Relaxed structures from a DFT study of the etch step SF6(g) → 6 F (each on 3 Ti) + S (on 3 Ti) (SF6 breaking its S-F bond) on bare TiN(111), ending in Ti

They can include metastable forms and reference structures, such as a clean host or a free molecule. Learned potentials proposed many of the starting structures, and made any amorphous part.

A slab (F6N36O12STi48, net moment 9.3 μB), relaxed in r2SCAN+rVV10 with the first 48 atoms held:
103
Lattice="10.3475 0 0 -5.1737 8.9612 0 0 0 27.5" pbc="T T F"
O 1.725 0 6
O 6.898 0 6
O -0.862 1.494 6
O 4.311 1.494 6
O 1.725 2.987 6
O 6.898 2.987 6
O -0.862 4.481 6
O 4.311 4.481 6
O -3.449 5.974 6
O 1.725 5.974 6
O -0.862 7.468 6
O 4.312 7.468 6
Ti 3.449 0 6.95
Ti 8.623 0 6.95
Ti 0.862 1.494 6.95
Ti 6.036 1.494 6.95
Ti -1.725 2.987 6.95
Ti 3.449 2.987 6.95
Ti 0.862 4.481 6.95
Ti 6.036 4.481 6.95
Ti -1.725 5.974 6.95
Ti 3.449 5.974 6.95
Ti -4.311 7.468 6.95
Ti 0.862 7.468 6.95
N 0 0 8.169
N 5.174 0 8.169
N 2.587 1.494 8.169
N 7.761 1.494 8.169
N 0 2.987 8.169
N 5.174 2.987 8.169
N -2.587 4.481 8.169
N 2.587 4.481 8.169
N 0 5.974 8.169
N 5.174 5.974 8.169
N -2.587 7.468 8.169
N 2.587 7.468 8.169
Ti 1.725 0 9.389
Ti 6.898 0 9.389
Ti -0.862 1.494 9.389
Ti 4.311 1.494 9.389
Ti 1.725 2.987 9.389
Ti 6.898 2.987 9.389
Ti -0.862 4.481 9.389
Ti 4.311 4.481 9.389
Ti -3.449 5.974 9.389
Ti 1.725 5.974 9.389
Ti -0.862 7.468 9.389
Ti 4.312 7.468 9.389
N 8.624 0 10.627
N 0.862 1.492 10.628
N 6.036 1.493 10.626
N -1.725 2.988 10.627
N 3.448 2.986 10.627
N 0.862 4.48 10.626
N 6.035 4.481 10.627
N -1.725 5.975 10.627
N 3.45 5.974 10.628
N -4.312 7.468 10.629
N 0.863 7.467 10.627
N -1.725 8.96 10.628
Ti 2.586 1.492 11.865
Ti 7.76 1.493 11.864
Ti -0.001 2.986 11.864
Ti 5.173 2.986 11.863
Ti -2.587 4.48 11.864
Ti 2.587 4.48 11.864
Ti -0.001 5.973 11.864
Ti 5.175 5.976 11.87
Ti -2.591 7.467 11.87
Ti 2.586 7.467 11.864
Ti -5.172 8.957 11.871
Ti 0 8.96 11.864
N 6.897 0 13.081
N -0.862 1.493 13.082
N 4.312 1.494 13.08
N 1.725 2.988 13.081
N 6.899 2.986 13.08
N -0.862 4.479 13.081
N 4.311 4.48 13.083
N -3.45 5.976 13.089
N 1.724 5.974 13.08
N -0.863 7.468 13.082
N 4.313 7.468 13.089
N -3.451 8.959 13.088
Ti 3.453 0.004 14.203
Ti 8.616 0.003 14.204
Ti 0.864 1.5 14.206
Ti 6.037 1.495 14.206
Ti -1.725 2.986 14.207
Ti 3.449 2.986 14.207
Ti 0.862 4.482 14.206
Ti 6.036 4.474 14.204
Ti -1.719 5.971 14.206
Ti 3.443 5.972 14.206
Ti -4.312 7.468 14.24
Ti 0.863 7.466 14.207
F -4.333 7.743 16.807
F 4.927 6.006 17.74
F -3.193 6.054 17.766
S 6.013 7.024 18.262
F 4.873 8.008 18.716
F -3.248 8.056 18.742
F 6.012 6.335 19.67

A slab (F6N36O12STi48, net moment 9.3 μB), relaxed in r2SCAN+rVV10 with the first 48 atoms held:
103
Lattice="10.3475 0 0 -5.1737 8.9612 0 0 0 27.5" pbc="T T F"
O 1.725 0 6
O 6.898 0 6
O -0.862 1.494 6
O 4.311 1.494 6
O 1.725 2.987 6
O 6.898 2.987 6
O -0.862 4.481 6
O 4.311 4.481 6
O -3.449 5.974 6
O 1.725 5.974 6
O -0.862 7.468 6
O 4.312 7.468 6
Ti 3.449 0 6.95
Ti 8.623 0 6.95
Ti 0.862 1.494 6.95
Ti 6.036 1.494 6.95
Ti -1.725 2.987 6.95
Ti 3.449 2.987 6.95
Ti 0.862 4.481 6.95
Ti 6.036 4.481 6.95
Ti -1.725 5.974 6.95
Ti 3.449 5.974 6.95
Ti -4.311 7.468 6.95
Ti 0.862 7.468 6.95
N 0 0 8.169
N 5.174 0 8.169
N 2.587 1.494 8.169
N 7.761 1.494 8.169
N 0 2.987 8.169
N 5.174 2.987 8.169
N -2.587 4.481 8.169
N 2.587 4.481 8.169
N 0 5.974 8.169
N 5.174 5.974 8.169
N -2.587 7.468 8.169
N 2.587 7.468 8.169
Ti 1.725 0 9.389
Ti 6.898 0 9.389
Ti -0.862 1.494 9.389
Ti 4.311 1.494 9.389
Ti 1.725 2.987 9.389
Ti 6.898 2.987 9.389
Ti -0.862 4.481 9.389
Ti 4.311 4.481 9.389
Ti -3.449 5.974 9.389
Ti 1.725 5.974 9.389
Ti -0.862 7.468 9.389
Ti 4.312 7.468 9.389
N 8.624 0 10.627
N 0.861 1.492 10.627
N 6.036 1.493 10.627
N -1.725 2.988 10.627
N 3.449 2.986 10.626
N 0.862 4.481 10.627
N 6.035 4.481 10.628
N -1.726 5.975 10.627
N 3.45 5.974 10.628
N -4.311 7.467 10.63
N 0.863 7.467 10.627
N -1.725 8.96 10.628
Ti 2.586 1.493 11.864
Ti 7.761 1.493 11.864
Ti -0.001 2.986 11.864
Ti 5.172 2.987 11.864
Ti -2.588 4.48 11.864
Ti 2.587 4.479 11.863
Ti -0.001 5.974 11.864
Ti 5.175 5.976 11.871
Ti -2.591 7.467 11.871
Ti 2.587 7.467 11.864
Ti 0 8.96 11.864
Ti 5.175 8.957 11.871
N 6.897 0 13.08
N -0.862 1.493 13.082
N 4.312 1.494 13.079
N 1.724 2.988 13.081
N 6.899 2.987 13.08
N -0.862 4.48 13.08
N 4.311 4.48 13.083
N -3.45 5.975 13.09
N 1.724 5.973 13.079
N -0.862 7.468 13.083
N 4.314 7.467 13.09
N -3.45 8.959 13.089
Ti 3.454 0.006 14.204
Ti 8.617 0.003 14.205
Ti 0.864 1.499 14.205
Ti 6.036 1.495 14.206
Ti -1.725 2.987 14.207
Ti 3.449 2.985 14.207
Ti 0.862 4.482 14.206
Ti 6.037 4.474 14.207
Ti -1.718 5.971 14.206
Ti 3.443 5.972 14.204
Ti -4.311 7.467 14.241
Ti 0.864 7.466 14.207
F 5.931 7.611 16.834
F 5.94 5.512 17.651
F -2.53 6.715 17.676
S -3.991 6.918 18.238
F 4.888 7.134 18.76
F -3.584 8.334 18.785
F -3.583 6.251 19.597
